Computed values

Calculations on the band of the Si-O stretch of OH bonded to Si (mixed with the motion of the slab's own bonds; 2 modes per cell) at the reacting site before the step O-H* + HfCl4 → O-HfCl3* + HCl on silylated α-cristobalite SiO2(101) (OSiMe3 coverage 2.4 nm⁻², OH coverage 2.4 nm⁻²) (A_cell = 1.6 nm²) with rev-vdW-DF2 (remark: one of several forms of this termination) yield an average length of the stretching bonds of 1.636 angstrom.